ScZrBe₂C₂ [P6̄m2] | DFT (r2SCAN) | r2SCAN resistivity of a square wire of width 8 nm at 300 K 24.3 μΩ-cm
Ti2TaC3 [Immm] | DFT (r2SCAN) | r2SCAN resistivity of a square wire of width 8 nm at 300 K 20.6 μΩ-cm
Pd₅AgP [P4/mmm] | DFT (r2SCAN) | r2SCAN resistivity of a square wire of width 8 nm at 300 K 23.7 μΩ-cm
CsNi₂Sb₂ [C2/m] | DFT (r2SCAN) | r2SCAN resistivity of a square wire of width 8 nm at 300 K 57.3 μΩ-cm
zirconium diarsenide [P4/nmm] | DFT (r2SCAN) | r2SCAN resistivity of a square wire of width 8 nm at 300 K 34.7 μΩ-cm
RbSrAu₂Sb₂ [P3̄m1] | DFT (r2SCAN) | r2SCAN resistivity of a square wire of width 8 nm at 300 K 26.5 μΩ-cm
IrPtCuBe [P4/nmm] | DFT (r2SCAN) | r2SCAN resistivity of a square wire of width 8 nm at 300 K 16.6 μΩ-cm
Ca₃N [P3̄m1] | DFT (r2SCAN) | r2SCAN resistivity of a square wire of width 8 nm at 300 K 16.1 μΩ-cm | phonon-limited resistivity–density product at 300 K 17.1 μΩ cm g/cm³
MgRh₂Al [Fm3̄m] | DFT (r2SCAN) | r2SCAN resistivity of a square wire of width 8 nm at 300 K 15.8 μΩ-cm
NiCuZn [P4mm] | DFT (r2SCAN) | r2SCAN resistivity of a square wire of width 8 nm at 300 K 14.2 μΩ-cm
CaRhH₃ [Pm3̄m] | DFT (r2SCAN) | r2SCAN resistivity of a square wire of width 8 nm at 300 K 4.5 μΩ-cm
LiRhPdGe [F-43m] | DFT (r2SCAN) | r2SCAN resistivity of a square wire of width 8 nm at 300 K 32.2 μΩ-cm
Pt₄Be₃ [I4/mmm] | DFT (r2SCAN) | r2SCAN resistivity of a square wire of width 8 nm at 300 K 17.2 μΩ-cm
CsRb2 [P63/mmc] | DFT (r2SCAN) | r2SCAN resistivity of a square wire of width 8 nm at 300 K 34.2 μΩ-cm
rhodium ditelluride [Pnma] | DFT (r2SCAN) | r2SCAN resistivity of a square wire of width 8 nm at 300 K 55.6 μΩ-cm
La₃InI₃ [Pm3̄m] | DFT (r2SCAN) | r2SCAN resistivity of a square wire of width 8 nm at 300 K 104.3 μΩ-cm
Os2Au3Al3 [P4/mmm] | DFT (r2SCAN) | r2SCAN resistivity of a square wire of width 8 nm at 300 K 17.9 μΩ-cm
La₃AsBr₃ [Pm3̄m] | DFT (r2SCAN) | r2SCAN resistivity of a square wire of width 8 nm at 300 K 56.7 μΩ-cm
SrCu₂GeAs [I4mm] | DFT (r2SCAN) | r2SCAN resistivity of a square wire of width 8 nm at 300 K 35.9 μΩ-cm
HfGeAs [P4/nmm] | DFT (r2SCAN) | r2SCAN resistivity of a square wire of width 8 nm at 300 K 31.1 μΩ-cm
Li2MgHg [Fm-3m] | DFT (r2SCAN) | r2SCAN resistivity of a square wire of width 8 nm at 300 K 20.3 μΩ-cm
TiSiAs [P4/nmm] | DFT (r2SCAN) | r2SCAN resistivity of a square wire of width 8 nm at 300 K 31.8 μΩ-cm
NaCl-type lanthanum monoselenide | DFT (r2SCAN) | r2SCAN resistivity of a square wire of width 8 nm at 300 K 34.6 μΩ-cm